Calculated properties

CaMgTe2 in R-3m, rhombohedral by r2SCAN+rVV10 -> E(VB) − E(VB−1) 0.00 eV
Ba3Am2O7 in I4/mmm, tetragonal by HSE06 -> calculated VBM–CBM gap 0.7 eV
Au2BiSb in R-3m, rhombohedral by r2SCAN+rVV10 -> spectral width of the hyperbolic regime 0.00 eV, ⟨ε_2^inter⟩ (800–2500 nm) 39
Nb2Mn3Pt in P63/mmc, hexagonal by r²SCAN -> maximum spin moment within an atomic sphere 3.22 μB
Mn2Co in Imma, orthorhombic by r²SCAN -> ρλ figure of merit along the worst transport axis 48.3 ×10⁻¹⁶ Ω m², degree of spin polarization of the current 10 %
C10H10Br4Cl2N2O2U in P-1, triclinic by r2SCAN+rVV10 -> average QTAIM atomic volume of Cl 28.6 Å³
Al4SnSe7 in Pc, 119Sn Mössbauer spectrum by r2SCAN+rVV10 -> Sn Mössbauer isomer shift with respect to CaSnO3 or SnO2 3.50 mm/s, Sn quadrupole splitting 1.11 mm/s, electric field gradient (EFG) V_zz at tin nuclei -12.9 ×10²¹ V/m², Sn quadrupolar asymmetry parameter η_Q 0.49
NaLiPdSe2 in Cmc21, orthorhombic by r²SCAN -> electron effective mass along the a axis 0.30 m0, electron effective mass along c 2.3 m0, electron effective mass along b 4.5 m0
Ta2Ru3Ge2 in R3m, rhombohedral by r²SCAN -> electron occupation of the 4p subshell per germanium atom 2.9, occupied Ge 4p band centre relative to the VBM -4.03 eV
Ti3AuCN in P-3m1, trigonal by r²SCAN -> Ti 3d partial density of states at the Fermi level per eV per Ti atom 0.43, Au 5d partial density of states at the Fermi level per eV per Au atom 0.093, C 2p partial density of states at the Fermi level per eV per C atom 0.037, N 2p partial density of states at the Fermi level per eV per N atom 0.048
ScFeAl4 in Pmma by r²SCAN -> Sc 3d partial density of states at the Fermi level per eV per Sc atom 0.39, Fe 3d partial density of states at the Fermi level per eV per Fe atom 0.94, Al 3p partial density of states at the Fermi level per eV per Al atom 0.17
Ba6Sr2Pt in Fm-3m, cubic by r²SCAN -> density of states at the Fermi level with spin-orbit coupling 0.86 per eV per atom